Computed values

We ran AM05 on SnCs<sub>2</sub>Cl<sub>5</sub>I (No. 107) and found that its mean atomic volume is 35.4 Å^3/atom.
We ran HSE06 on GaAuMg<sub>2</sub>Se<sub>4</sub> (No. 121) (P = 8 GPa) and found that its calculated band-gap energy is 2.30 eV.
We ran SevenNet-l3i5 (machine-learned potential) on Cu2InN (R-3m) and found that its mean atomic volume is 13.7 Å^3/atom.
When SnSi<sub>4</sub>C (No. 44) is calculated with r²SCAN, the mean atomic volume is 18.5 Å^3/atom.